DFT results

r²SCAN run on Cu (Fm-3m), W on Cu's site at the extrinsic stacking fault on (111) (remark: not checked against measurements) finished: segregation energy at the site closest to the fault plane (negative = bound) = -0.004 eV, segregation energy at the lowest-energy site near the fault (negative = bound) = -0.010 eV